We ran r2SCAN+SOC on AgTlTe [P4/nmm] (remark: doubtful: it includes the strain energy of another functional's geometry) and found that its ΔE (vs. Pnma phase) is 8.96 meV/atom.